First-principles data

Formula	Space group	System	Functional	Result
Ga4AlN4As	Imm2	-	r2SCAN+SOC	density of states within about 0.2 eV of the Fermi energy 0.065 states/eV per atom
Fe2CoMn2Ni	P4mm	on the lattice of Fe2CoPt2Ni	r2SCAN+rVV10	density of states within about 0.2 eV of the Fermi energy 0.623 states/eV per atom; spin polarization ratio near the Fermi energy -52.91 %; largest on-site spin moment 3.677 Bohr magnetons
hexagonal hafnium telluride HfTe₂	P6₃mc	-	r2SCAN+D3(BJ)	density of states within about 0.2 eV of the Fermi energy 0.189 states/eV per atom
alpha-LaC₂	-	-	PBEsol	density of states within about 0.2 eV of the Fermi energy 0.330 states/eV per atom; mean Fermi speed 7.379 10⁵ m/s
TiC	P-6m2	-	PBEsol	density of states within about 0.2 eV of the Fermi energy 0.196 states/eV per atom
tetragonal TaAg₃Zn₂ intermetallic	P4/mmm	-	LDA	density of states within about 0.2 eV of the Fermi energy 0.408 states/eV per atom
full-Heusler TiCo₂Ga	-	under biaxial strain of +3% in the (001) plane	r2SCAN-L	density of states within about 0.2 eV of the Fermi energy 0.394 states/eV per atom; mean Fermi speed 2.920 10⁵ m/s; spin polarization ratio near the Fermi energy 91.73 %; largest on-site spin moment 0.668 Bohr magnetons; total energy per atom referenced to zero strain 11.91 meV per atom; mean in-plane stress (negative in compression) 6.399 GPa
orthorhombic Sc₄As₃Te	Cmmm	-	PBEsol	density of states within about 0.2 eV of the Fermi energy 0.276 states/eV per atom; G_Hill 55.95 GPa; E_Hill 138.4 GPa; νH 0.236; polycrystalline longitudinal sound velocity 5.538 km s⁻¹; polycrystalline transverse sound velocity 3.254 km s⁻¹
tetragonal GaAlNAs	P4̄m2	-	HSE06	density of states within about 0.2 eV of the Fermi energy 0.067 states/eV per atom; G_Hill 62.87 GPa; E_Hill 159.6 GPa; C11 205.2 GPa; C12 59.44 GPa; C13 87.55 GPa
Al2Rh	Pmmm	on the lattice of Al2Cu	LDA	density of states within about 0.2 eV of the Fermi energy 0.334 states/eV per atom
tetragonal MgAlIn₂ intermetallic	I4̄m2	under biaxial strain of +1.5% in the (001) plane	PBEsol	density of states within about 0.2 eV of the Fermi energy 0.403 states/eV per atom; mean Fermi speed 12.19 10⁵ m/s; mean in-plane stress (negative in compression) 0.884 GPa
tetragonal strontium copper germanide SrCu₂Ge₂	I4/mmm	-	PBEsol	density of states within about 0.2 eV of the Fermi energy 0.315 states/eV per atom; direction-averaged Drude plasma frequency 5.871 eV; in-plane Drude plasma frequency 5.315 eV; Drude plasma frequency for light polarized along c 6.850 eV; bulk resistivity × MFP, directional mean 12.60 10⁻¹⁶ Ω m²; basal-plane resistivity scaling figure of merit (ρ0λ) 14.56 10⁻¹⁶ Ω m²
cubic magnesium zirconium phosphide MgZr₃P	Pm3̄m	-	LDA	density of states within about 0.2 eV of the Fermi energy 0.664 states/eV per atom; G_Hill 54.69 GPa; E_Hill 139.8 GPa; C11 258.5 GPa; C12 28.14 GPa; C44 31.50 GPa
monoclinic ScHfZr₃ intermetallic	Cm	-	r2SCAN	density of states within about 0.2 eV of the Fermi energy 1.408 states/eV per atom
tetragonal ordered Mg₀.₅Cd₀.₅PtIn	P4̄m2	under biaxial strain of -1% in the (001) plane	HSE06	density of states within about 0.2 eV of the Fermi energy 0.424 states/eV per atom; mean in-plane stress (negative in compression) -0.198 GPa
orthorhombic PdSbAs	Pmn2₁	under biaxial strain of +0.8% in the (001) plane	r2SCAN+SOC	density of states within about 0.2 eV of the Fermi energy 0.362 states/eV per atom; total energy per atom referenced to zero strain 1.666 meV per atom; mean in-plane stress (negative in compression) 1.560 GPa